Computed values

We ran r²SCAN on Pd on Al's site in InAl3P4 (P-43m) (an ordered alloy) and found that its nearest-neighbour Pd–P distance, charge state -2 is 2.38 angstrom and its off-center distance of the Pd dopant, charge state -2 is 0.01 angstrom.